{"compound": "interstitial H near the Si(111)/Si3N4 interface", "system": "z = 5.4 Å into a-Si3N4 (z = 0 at interface 1), nearest bonded atoms 1 N at q = +1 and 1 Si at q = -1", "method": "HISS", "remark": "one site in one model; shallow levels aren't counted; its depth differs with its charge", "thermodynamically stable charge state with the Fermi level at the Si valence band maximum [e]": 1, "stable defect charge at the n-type limit of the Si gap (E_F = E_CBM) [e]": -1}
{"compound": "interstitial H near the interface of HfO2/SiO2 on Si(110)", "system": "1.2 Å into the Si from interface 1, the upper (110) face of Si against SiO2, bonded to 1 O at charge +1, bonded to 1 Si at charge -1", "method": "r2SCAN meta-GGA", "remark": "one site in one model; shallow levels aren't counted; its depth differs with its charge", "thermodynamically stable charge state with the Fermi level at the Si valence band maximum [e]": 1, "stable defect charge at the n-type limit of the Si gap (E_F = E_CBM) [e]": -1}
{"compound": "O vacancy–N complex in the interface region of SiO2 on Si(001), model no. 3", "system": "in the amorphous SiO2, 1.8 Å away from interface 1", "method": "HSE06 hybrid DFT", "remark": "one site in one model; shallow levels aren't counted; includes a wider rearrangement of the stack; the defect moves or rebonds away from this site; its depth differs with its charge", "thermodynamically stable charge state with the Fermi level at the Si valence band maximum [e]": 1, "stable defect charge at the n-type limit of the Si gap (E_F = E_CBM) [e]": -1}